Simulation summary

## VAu5BeSb3 (Cm)
r²SCAN+rVV10 results
volume: 19.7 Å³/atom

## epsilon1-copper germanide
r2SCAN results
volume: 12.4 Å³/atom